DFT results

At the DFT (PBE) level, the (100) surface of Al5P4As in I-4 (8.8 Å film) shows a valence band maximum below the vacuum level of 5.24 eV.
At the DFT (PBEsol) level, an orthorhombic SrZrO<sub>3</sub>(001) slab in Pnma, orthorhombic (film thickness 5.8 Å) shows a valence band maximum below the vacuum level of 5.41 eV.
According to PBE+D3(BJ), a rhombohedral BaHgO<sub>2</sub>(11-20) slab in R-3m, rhombohedral (film thickness 8.4 Å) has a valence band maximum below the vacuum level of 4.23 eV.
According to DFT (PBE), the (010) surface of HfGeN2O in Cc (9.3 Å film) has a valence band maximum below the vacuum level of 4.46 eV.
At the HSEsol level, a sheet of ordered InTe<sub>0.5</sub>S<sub>0.5</sub> (remark: doubtful) shows a valence band maximum below the vacuum level of 6.39 eV.
At the HSE06@PBE level, a sheet of monoclinic WMoS<sub>2</sub>Te<sub>2</sub> in Cm, monoclinic (2 layers thick) shows a valence band maximum below the vacuum level of 5.14 eV.
At the rev-vdW-DF2 level, a sheet of 2H-WTe<sub>2</sub> (2 layers thick) shows a valence band maximum below the vacuum level of 4.83 eV.
According to LAK, a sheet of Sb2SSeTe in R3m (2 layers) (remark: doubtful) has a valence band maximum below the vacuum level of 5.00 eV.